Simulation summary

formula; space group; functional; formation energy [eV/atom]; experimental value
PCl5; P-43m, #215; rev-vdW-DF2; -0.7; PCl5 (P4/n): formation enthalpy = -443.5 kJ/mol, or -0.7661 eV/atom (298 K)
NaLi3(NH2)4; I-4, #82; HSE; -0.5; -